First-principles data

wurtzite GaN co-doped with Zn (4.17% of cation sites) and Ge (4.17% of cation sites), stress-free, one quasi-random Ga44Zn2Ge2N48 cell, uniform polarization reversal through the layered hexagonal structure by r2SCAN+rVV10 -> mean distance moved by the anions relative to the cations 1.277 angstrom, Z* of an anion averaged over its travel -2.97 e
isolated Mo adatom on Al(111) under 1.5% biaxial tensile strain by transition-state theory on r2SCAN+rVV10 (remark: not checked against measurements; functionals disagree on its spin) -> hopping rate per path in the easiest direction at 25 °C 4.4e+10 s⁻¹, hopping rate per path in the easiest direction at 100 °C 1.1e+11 s⁻¹